When Mg₂(BO₃)(OH) (P2₁) is calculated with r²SCAN+rVV10, the net magnetic moment is 0.00 μB/atom.
We ran r²SCAN on TiNi (R3m) and found that its net magnetic moment is 0.00 μB/atom.
We ran r²SCAN on MgGa₂GeN₄ (R3m) and found that its net magnetic moment is 0.00 μB/atom.
When AgMnSbO4F2 (P-1) is calculated with r²SCAN+U+rVV10 (remark: the magnetic order is undecided), the net magnetic moment is 0.08 μB/atom.
We ran r²SCAN+rVV10 on Zn₂AlO₂(AsO₄) (Pma2) and found that its net magnetic moment is 0.00 μB/atom.
When RaBiO₃ (R3̄) is calculated with LAK, the net magnetic moment is 0.00 μB/atom.
We ran r²SCAN+rVV10 on Cu2Ge2Te3 (P32) and found that its net magnetic moment is 0.00 μB/atom.
We ran r²SCAN+rVV10 on Sc3Si4Bi3 (P21/c) and found that its net magnetic moment is 0.00 μB/atom.